Simulation summary

r²SCAN and r²SCAN+rVV10 predicts that Cd2ZnSe2S (Cmc21) (remark: signs depend on the cell's orientation) has an electronic part of the linear electro-optic coefficient r33 of 2.11 pm/V, an electronic part of the linear electro-optic coefficient r23 of -1.04 pm/V, an electronic part of the linear electro-optic coefficient r13 of -0.97 pm/V, an electronic part of the linear electro-optic coefficient r42 of -1.04 pm/V and an electronic part of the linear electro-optic coefficient r51 of -0.98 pm/V.

DFT (r2SCAN) predicts that InGe2NbO8 (No. 119) (remark: signs depend on the cell's orientation) has an electronic part of the linear electro-optic coefficient r51 of -0.49 pm/V and an electronic part of the linear electro-optic coefficient r13 of -0.55 pm/V.

DFT (r2SCAN) predicts that La3ZnAlS7 (No. 173) (remark: signs depend on the cell's orientation) has an electronic part of the linear electro-optic coefficient r33 of -0.14 pm/V, an electronic part of the linear electro-optic coefficient r13 of 0.28 pm/V, an electronic part of the linear electro-optic coefficient r51 of 0.31 pm/V and an electronic part of the linear electro-optic coefficient r41 of 0.00 pm/V.

DFT (r2SCAN) gives NaGaO2 (Pna21) (remark: signs depend on the cell's orientation) an electronic part of the linear electro-optic coefficient r33 of 0.09 pm/V, an electronic part of the linear electro-optic coefficient r23 of 0.05 pm/V, an electronic part of the linear electro-optic coefficient r42 of 0.05 pm/V, an electronic part of the linear electro-optic coefficient r51 of 0.09 pm/V and an electronic part of the linear electro-optic coefficient r13 of 0.09 pm/V.

DFT (r2SCAN) predicts that PtSi3As2 (No. 1) (remark: signs depend on the cell's orientation) has an electronic part of the linear electro-optic coefficient r12 of 1.60 pm/V, an electronic part of the linear electro-optic coefficient r61 of 1.40 pm/V, an electronic part of the linear electro-optic coefficient r21 of 0.96 pm/V, an electronic part of the linear electro-optic coefficient r62 of 1.00 pm/V, an electronic part of the linear electro-optic coefficient r52 of -0.83 pm/V and an electronic part of the linear electro-optic coefficient r41 of -0.74 pm/V.

DFT (r2SCAN) predicts that half-Heusler ErNiSb (No. 216) (remark: signs depend on the cell's orientation) has an electronic part of the linear electro-optic coefficient r41 of 2.94 pm/V.

DFT (r2SCAN) predicts that La(CO3)F (No. 189) (remark: signs depend on the cell's orientation) has an electronic part of the linear electro-optic coefficient r11 of -0.41 pm/V.

DFT (r2SCAN) gives Ta2Ir2GaSb (I-42d) (remark: signs depend on the cell's orientation) an electronic part of the linear electro-optic coefficient r41 of 0.93 pm/V and an electronic part of the linear electro-optic coefficient r63 of 0.93 pm/V.

DFT (r2SCAN) predicts that KBPO4F (No. 9) (remark: signs depend on the cell's orientation) has an electronic part of the linear electro-optic coefficient r53 of 0.32 pm/V, an electronic part of the linear electro-optic coefficient r31 of 0.34 pm/V, an electronic part of the linear electro-optic coefficient r21 of -0.41 pm/V, an electronic part of the linear electro-optic coefficient r62 of -0.41 pm/V, an electronic part of the linear electro-optic coefficient r42 of 0.17 pm/V and an electronic part of the linear electro-optic coefficient r11 of -0.15 pm/V.

DFT (r2SCAN) predicts that AgBi2SbO6 (No. 146) (remark: signs depend on the cell's orientation) has an electronic part of the linear electro-optic coefficient r13 of 0.65 pm/V, an electronic part of the linear electro-optic coefficient r51 of 0.70 pm/V, an electronic part of the linear electro-optic coefficient r33 of 0.26 pm/V, an electronic part of the linear electro-optic coefficient r22 of 0.68 pm/V, an electronic part of the linear electro-optic coefficient r11 of -0.09 pm/V and an electronic part of the linear electro-optic coefficient r41 of 0.00 pm/V.

r²SCAN and r²SCAN+rVV10 predicts that Cu(C4H4N2)(SCN) (P21) (remark: signs depend on the cell's orientation) has an electronic part of the linear electro-optic coefficient r32 of -4.46 pm/V, an electronic part of the linear electro-optic coefficient r22 of 3.83 pm/V, an electronic part of the linear electro-optic coefficient r43 of -3.38 pm/V, an electronic part of the linear electro-optic coefficient r12 of -1.07 pm/V, an electronic part of the linear electro-optic coefficient r61 of -0.65 pm/V and an electronic part of the linear electro-optic coefficient r52 of -0.63 pm/V.

DFT (r2SCAN) gives Sr3Sc4O9 (No. 146) (remark: signs depend on the cell's orientation) an electronic part of the linear electro-optic coefficient r33 of -0.17 pm/V, an electronic part of the linear electro-optic coefficient r11 of 0.21 pm/V, an electronic part of the linear electro-optic coefficient r13 of 0.07 pm/V, an electronic part of the linear electro-optic coefficient r22 of 0.08 pm/V, an electronic part of the linear electro-optic coefficient r41 of 0.00 pm/V and an electronic part of the linear electro-optic coefficient r51 of 0.07 pm/V.

DFT (r2SCAN) predicts that AgBS2 (No. 4) (remark: signs depend on the cell's orientation) has an electronic part of the linear electro-optic coefficient r43 of -4.52 pm/V, an electronic part of the linear electro-optic coefficient r32 of -3.81 pm/V, an electronic part of the linear electro-optic coefficient r22 of 1.25 pm/V, an electronic part of the linear electro-optic coefficient r12 of -1.02 pm/V, an electronic part of the linear electro-optic coefficient r63 of -0.20 pm/V and an electronic part of the linear electro-optic coefficient r61 of -0.89 pm/V.

r²SCAN and r²SCAN+rVV10 gives LiY(BH4)4 (No. 111) (remark: signs depend on the cell's orientation) an electronic part of the linear electro-optic coefficient r41 of -0.87 pm/V and an electronic part of the linear electro-optic coefficient r63 of -0.79 pm/V.

DFT (r2SCAN) predicts that half-Heusler TbNiSb (remark: signs depend on the cell's orientation) has an electronic part of the linear electro-optic coefficient r41 of 2.88 pm/V.

DFT (r2SCAN) gives Cu2MgTiSe4 (No. 121) (remark: signs depend on the cell's orientation) an electronic part of the linear electro-optic coefficient r63 of 4.71 pm/V and an electronic part of the linear electro-optic coefficient r41 of 3.75 pm/V.

r²SCAN and r²SCAN+rVV10 gives Sr2MgSbAs (No. 36) (remark: signs depend on the cell's orientation) an electronic part of the linear electro-optic coefficient r33 of 0.17 pm/V, an electronic part of the linear electro-optic coefficient r42 of 0.41 pm/V, an electronic part of the linear electro-optic coefficient r23 of 0.42 pm/V, an electronic part of the linear electro-optic coefficient r51 of -0.19 pm/V and an electronic part of the linear electro-optic coefficient r13 of -0.19 pm/V.

DFT (r2SCAN) gives CuAlTeSe (No. 24) (remark: signs depend on the cell's orientation) an electronic part of the linear electro-optic coefficient r41 of -0.68 pm/V, an electronic part of the linear electro-optic coefficient r52 of -0.69 pm/V and an electronic part of the linear electro-optic coefficient r63 of -0.69 pm/V.

DFT (r2SCAN) gives Al2GeS (No. 122) (remark: signs depend on the cell's orientation) an electronic part of the linear electro-optic coefficient r63 of 1.79 pm/V and an electronic part of the linear electro-optic coefficient r41 of 1.69 pm/V.

DFT (r2SCAN) gives BaPd(IO3)4 (No. 1) (remark: signs depend on the cell's orientation) an electronic part of the linear electro-optic coefficient r33 of 2.63 pm/V, an electronic part of the linear electro-optic coefficient r32 of -0.72 pm/V, an electronic part of the linear electro-optic coefficient r11 of -0.86 pm/V, an electronic part of the linear electro-optic coefficient r43 of -0.75 pm/V, an electronic part of the linear electro-optic coefficient r21 of -0.25 pm/V and an electronic part of the linear electro-optic coefficient r53 of -0.71 pm/V.

DFT (r2SCAN) predicts that CaZnOS (No. 186) (remark: signs depend on the cell's orientation) has an electronic part of the linear electro-optic coefficient r33 of 1.26 pm/V, an electronic part of the linear electro-optic coefficient r13 of 0.17 pm/V and an electronic part of the linear electro-optic coefficient r51 of 0.20 pm/V.

r²SCAN and r²SCAN+rVV10 predicts that SnO (No. 31) (remark: signs depend on the cell's orientation) has an electronic part of the linear electro-optic coefficient r23 of 0.06 pm/V, an electronic part of the linear electro-optic coefficient r42 of 0.07 pm/V, an electronic part of the linear electro-optic coefficient r33 of 0.07 pm/V, an electronic part of the linear electro-optic coefficient r51 of 1.32 pm/V and an electronic part of the linear electro-optic coefficient r13 of 1.00 pm/V.

DFT (r2SCAN) gives AgHg2AlS4 (No. 121) (remark: signs depend on the cell's orientation) an electronic part of the linear electro-optic coefficient r41 of 3.18 pm/V and an electronic part of the linear electro-optic coefficient r63 of 3.11 pm/V.

r²SCAN and r²SCAN+rVV10 predicts that In7Te10 (No. 155) (remark: signs depend on the cell's orientation) has an electronic part of the linear electro-optic coefficient r11 of -1.66 pm/V and an electronic part of the linear electro-optic coefficient r41 of 0.00 pm/V.

r²SCAN and r²SCAN+rVV10 predicts that Ba6AsP3 (R3) (remark: signs depend on the cell's orientation) has an electronic part of the linear electro-optic coefficient r13 of 0.19 pm/V, an electronic part of the linear electro-optic coefficient r33 of 0.35 pm/V, an electronic part of the linear electro-optic coefficient r51 of 0.17 pm/V, an electronic part of the linear electro-optic coefficient r22 of 0.15 pm/V, an electronic part of the linear electro-optic coefficient r41 of 0.00 pm/V and an electronic part of the linear electro-optic coefficient r11 of 0.06 pm/V.

DFT (r2SCAN) predicts that PbZrO4 (No. 109) (remark: signs depend on the cell's orientation) has an electronic part of the linear electro-optic coefficient r13 of 0.13 pm/V, an electronic part of the linear electro-optic coefficient r51 of 0.12 pm/V and an electronic part of the linear electro-optic coefficient r33 of 0.28 pm/V.

DFT (r2SCAN) gives Dy3GaO6 (No. 36) (remark: signs depend on the cell's orientation) an electronic part of the linear electro-optic coefficient r33 of 0.45 pm/V, an electronic part of the linear electro-optic coefficient r23 of -0.22 pm/V, an electronic part of the linear electro-optic coefficient r51 of -0.28 pm/V, an electronic part of the linear electro-optic coefficient r13 of -0.29 pm/V and an electronic part of the linear electro-optic coefficient r42 of -0.22 pm/V.

r²SCAN and r²SCAN+rVV10 predicts that MgSb2F12 (No. 5) (remark: signs depend on the cell's orientation) has an electronic part of the linear electro-optic coefficient r12 of 0.01 pm/V, an electronic part of the linear electro-optic coefficient r22 of -0.02 pm/V, an electronic part of the linear electro-optic coefficient r41 of 0.00 pm/V, an electronic part of the linear electro-optic coefficient r61 of 0.01 pm/V, an electronic part of the linear electro-optic coefficient r52 of 0.00 pm/V and an electronic part of the linear electro-optic coefficient r43 of -0.01 pm/V.

DFT (r2SCAN) predicts that SiO2 (No. 122) (remark: signs depend on the cell's orientation) has an electronic part of the linear electro-optic coefficient r41 of -0.36 pm/V and an electronic part of the linear electro-optic coefficient r63 of -0.36 pm/V.

DFT (r2SCAN) predicts that SrB5O7F3 (No. 36) (remark: signs depend on the cell's orientation) has an electronic part of the linear electro-optic coefficient r51 of 0.73 pm/V, an electronic part of the linear electro-optic coefficient r13 of 0.71 pm/V, an electronic part of the linear electro-optic coefficient r33 of -0.60 pm/V, an electronic part of the linear electro-optic coefficient r42 of -0.28 pm/V and an electronic part of the linear electro-optic coefficient r23 of -0.31 pm/V.

DFT (r2SCAN) predicts that LiNdTi2O6 (No. 26) (remark: signs depend on the cell's orientation) has an electronic part of the linear electro-optic coefficient r33 of -3.02 pm/V, an electronic part of the linear electro-optic coefficient r51 of -1.21 pm/V, an electronic part of the linear electro-optic coefficient r13 of -1.14 pm/V, an electronic part of the linear electro-optic coefficient r23 of -0.09 pm/V and an electronic part of the linear electro-optic coefficient r42 of -0.10 pm/V.

DFT (r2SCAN) gives K3Nb(O2)4 (No. 121) (remark: signs depend on the cell's orientation) an electronic part of the linear electro-optic coefficient r63 of 0.34 pm/V and an electronic part of the linear electro-optic coefficient r41 of 0.34 pm/V.